Simulation summary

| crystal | space group | theory | bulk modulus K [GPa] |
|---|---|---|---|
| In2WO6 | I-42m, No. 121 | DFT-r2SCAN | 154 |